PtSi₄Ti₃ (space group Pm)
functional: GGA-PBEsol
E_f: -0.66 eV per atom

ordered Sc₀.₅In₀.₂₅Al₀.₂₅N (space group Pmmm)
functional: GGA-PBEsol
E_f: -1.25 eV per atom

Mn4Au3AgO12 (space group Im-3)
functional: PBE+U
E_f: -1.24 eV per atom

Fe₃MnPd₂Pt₂ (space group Pmmm)
functional: PET-OMat-S (machine-learned potential)
E_f: -0.13 eV per atom

ordered Mo₀.₅W₀.₅Se₂ (space group P3̄m1)
functional: PBE+D3(BJ)
E_f: -0.62 eV per atom

AlInSe₃ (space group R3̄)
functional: GGA-PBEsol
E_f: -0.64 eV per atom

Ti2N2ClBr (space group Pmm2)
functional: MACE-MPA-0+D3(BJ) (machine-learned potential)
E_f: -1.64 eV per atom

Ga2NP (space group P3m1)
functional: GGA-PBE
E_f: -0.20 eV per atom

Cl₄CuSb (space group C2/m)
functional: LDA
remark: doubtful: it includes the strain energy of another functional's geometry
E_f: -0.78 eV per atom

Ge₂Pd₂Sr (space group I4/mmm)
functional: LDA
E_f: -0.77 eV per atom

LiNi3Cu3Ga (space group Amm2)
functional: AM05
E_f: -0.11 eV per atom

scandium orthoaluminate (ScAlO₃) (space group R32)
functional: GGA-PBE
remark: doubtful: it includes the strain energy of another functional's geometry
E_f: -3.16 eV per atom